{"compound": "wurtzite GaN with 8.33% Mg and 8.33% Ti on the cation sublattice", "system": "(0001) epitaxial film, +2% biaxial strain, alloy modeled by one Ga40Mg4Ti4N48 SQS", "method": "r²SCAN+rVV10", "mean interatomic distance from Ga to its bonded neighbors [Å]": 1.964}